Simulation summary

SnZr₈ in #139 by DFT-LDA (remark: doubtful: it includes the strain energy of another functional's geometry) => formation energy from the elements -0.16 eV atom⁻¹
SrHf2N3 in Immm, neutral Hf interstitial, 30-atom cell by HSE06 hybrid DFT => average DOS within approximately ±0.4 eV of the Fermi level 0.203 states/eV per atom
Cl₆InRbSn in #149, (112̄0) surface, 3.5 Å film by r2SCAN meta-GGA => ionization potential 7.06 eV
IrLaZn in #187, (112̄0) surface, 6.5 Å film by GAM => surface energy per unit area 0.91 J/m2
GaPtSc in #62, (010) surface, 8.7 Å film by r2SCAN meta-GGA => work function Φ 4.37 eV
ordered In₀.₅Ga₁.₅NSb in #8 by r2SCAN meta-GGA => average DOS within approximately ±0.2 eV of the Fermi level 0.124 states/eV per atom
TaIrCu3Ni in R3m by HSE06 hybrid DFT => longitudinal wave velocity of the polycrystalline aggregate 4.998 km s⁻¹, transverse wave speed cT in a polycrystalline solid 2.506 km s⁻¹, θD^el 360.9 K
F₃Li₃O₃W in #146 by DFT-LDA (remark: doubtful) => hole effective mass (harmonic mean over directions) 3.149 m_0
V3Al in Cmmm, neutral Al vacancy, 36-atom cell, Al-rich by DFT (PBEsol) => formation enthalpy 2.02 eV
Ge₂NiZr₂ in #12, substitutional Co impurity at the Ni site (Co_Ni), 1 in 6 by r2SCAN meta-GGA => a 9.882 angstrom, lattice constant b 3.959 angstrom, unit-cell parameter c 9.705 angstrom, mean dopant-site bond length (CN = 4) 2.371 angstrom, relative change in mean atomic volume -0.080 %
ordered PtS₀.₅Se₀.₅ in #115, substitutional Cl impurity at the S site (Cl_S), 1 in 8 by MACE-MPA-0 (machine-learned potential) => ΔE_sub 1.08 eV
Ba₂Cu₃O₅ in #65 by HSE06 hybrid DFT (remark: doubtful: it includes the strain energy of another functional's geometry) => formation energy from the elements -1.34 eV atom⁻¹